compound & space group & theory & remark & E$_{f}$ [eV atom⁻¹] \\
\hline
intermetallic RhCu$_{4}$Zn$_{5}$ & P4/mmm, No. 123 & HSE06 & doubtful: it includes the strain energy of another functional's geometry & -0.21 \\
intermetallic Ru$_{2}$Co$_{2}$CuAl$_{5}$ & P4/mmm, No. 123 & r²SCAN & - & -0.57 \\
Mg2TiCuZn2CdSi2 & Amm2 & rSCAN & doubtful: it includes the strain energy of another functional's geometry & -0.15 \\
Mg3CuAl3Ge2 & P-62m & HSE06 & doubtful: it includes the strain energy of another functional's geometry & -0.18 \\
SnGe2 & Imma & r²SCAN+rVV10 & doubtful: it includes the strain energy of another functional's geometry & 0.06 \\
intermetallic Ni$_{5}$Ru$_{3}$ & Amm2, No. 38 & RPA@PBEsol & doubtful: it includes the strain energy of another functional's geometry & 0.15 \\
intermetallic TiW$_{8}$ & I4/mmm, No. 139 & PBEsol & - & -0.07 \\
Ag$_{2}$TeSO$_{6}$ & Cm, No. 8 & SevenNet-l3i5+D3(BJ) (machine-learned potential) & - & -0.70 \\